Task: estimate the DFT-HSE06 result for ZnIn2SnP4 in I-4.
Answer: calculated minimum direct band gap 1.46 eV and bandgap calculated with spin–orbit coupling (SOC) 1.43 eV

Task: estimate the DFT-HSE06 result for ordered Mg$_{0.25}$Cd$_{0.75}$Te in #38.
Answer: calculated minimum direct band gap 1.91 eV and bandgap calculated with spin–orbit coupling (SOC) 1.63 eV

Q: What does DFT-HSE06 give for CdCuAgSiS$_4$ in #7?
A: The calculated minimum direct band gap is 2.26 eV.

Q: What does DFT-HSE06 give for NaV3O7 in Pnma?
A: The calculated minimum direct band gap is 2.20 eV.